First-principles data

a •N≡Ga3 dangling bond with an added H, near the interface of Si₃N₄ on polar-face GaN (1.1 Å deep in GaN, interface 2, N-face (0001̄) GaN/Si₃N₄) was studied in HISS (remark: one site in one model; shallow levels aren't counted; a lower structure may be missing), where its charge state with the lowest formation energy at every Fermi level in the GaN gap equals 0.00 e.

an N dangling bond (backed by three Ga) with Se in place of the N near the interface of SiO2 on the polar faces of GaN (1.0 Å into the GaN from interface 2, the N face, (000-1), of GaN against SiO2) was studied in r²SCAN (remark: one site in one model; shallow levels aren't counted), where its charge state with the lowest formation energy at every Fermi level in the GaN gap equals 0.00 e.

Within HSE, Al replacing Ga near the interface between an Al₂O₃ overlayer and GaN(0001) (d = 0.8 Å from interface 1 into GaN, (0001) Ga-face of GaN abutting Al₂O₃, NN: 3 N + 1 O) (remark: one site in one model; shallow levels aren't counted) is found to have a charge state with the lowest formation energy at every Fermi level in the GaN gap of 0.00 e.

Within HISS, an N vacancy with added 2 F near the interface of pseudomorphic Al0.25Ga0.75N on GaN(0001) (1.6 Å into the GaN from interface 1, the Ga face, (0001), of GaN against Al0.25Ga0.75N) (remark: one site in one model; shallow levels aren't counted) is found to have a charge state with the lowest formation energy at every Fermi level in the GaN gap of 1 e.